DFT results

crystal & symmetry & case & theory & solution energy of P [eV] & dissolution energy of phosphorus at saturation [eV] & relaxation volume of the P solute [Å³] \\
\hline
Hf2CoSi2 & C2/m & dilute P solute & DFT (r2SCAN) & -1.80 & 0.46 & -2.7 \\
V$_{3}$GaC & Cmcm & P as a dilute alloying solute & DFT (r2SCAN) & -2.23 & 0.23 & -4.4 \\
MnCo$_{4}$Ge$_{6}$ & I-42m & P as a dilute alloying solute & DFT (r2SCAN) & -0.32 & 0.76 & -3.5 \\
Ta3AlC & Cmcm & dilute P solute & DFT (r2SCAN) & -1.53 & 0.44 & -4.5 \\
Ti$_{5}$MoN$_{6}$ & C2/m & P as a dilute alloying solute & DFT (r2SCAN) & 2.73 & 4.15 & 11.9 \\
HfTiC$_{2}$ & R-3m & P as a dilute alloying solute & DFT (r2SCAN) & -0.45 & 1.19 & 10.2 \\
Ta5B6 & Cmmm & dilute P solute & DFT (r2SCAN) & 1.28 & 2.05 & 6.0 \\